Computed values

* Ga(NH3)2F3 in C2/m: HSE06 hybrid DFT computed energy gap 7.41 eV